Computed values

Calculations on HgAgKS2 [C2/m, no. 12] (under biaxial strain of +3% in the (010) plane) with evGW@r2SCAN yield a theoretical smallest direct gap of 1.099 eV.

Calculations on Cd6S2Se3Te [Pm, no. 6] (uniaxial strain ε = +0.8% along [001]) with PBEsol yield a volume of 28 Å³/atom.

Calculations on TiNb4C4 [I4/m] (+1% uniaxial strain along [110]) with optB86b-vdW yield a density of states within about 0.2 eV of the Fermi level of 0.485 states/eV per atom.

With r2SCAN, we obtain for Ga2AgCuW4 [Pm, no. 6] a mean distance from the W site to its 14 nearest neighbours of 2.902 Å.